cubic lanthanum oxide (Ia-3), P atom occupying a La lattice site (P_{La}), on the 8a site with 6 O neighbours at a mean 2.45 Å; DD-RSH-CAM; distance from the P atom to its nearest neighbour, O (charge +2) 1.52 Å; displacement of the P atom from the lattice site (charge +2) 0.88 Å; distance from the P atom to its nearest neighbour, O (charge 0) 1.61 Å; displacement of the P atom from the lattice site (charge 0) 0.81 Å
rhombohedral barium titanate, P atom occupying an O lattice site (P_{O}); HSE06 hybrid DFT; distance from the P atom to its nearest neighbour, O (charge +7) 1.52 Å; displacement of the P atom from the lattice site (charge +7) 1.07 Å; distance from the P atom to its nearest neighbour, O (charge +5) 1.54 Å; displacement of the P atom from the lattice site (charge +5) 1.52 Å; distance from the P atom to its nearest neighbour, O (charge +3) 1.63 Å; displacement of the P atom from the lattice site (charge +3) 1.19 Å